[PBEsol] orthorhombic TiGeTe4 in P2_12_12 (remark: doubtful: the cell and its end members may not have kept one structure): ΔE_mix vs. Pbcn GeTe2 and Pbcn TiTe2 = 9.018 meV/atom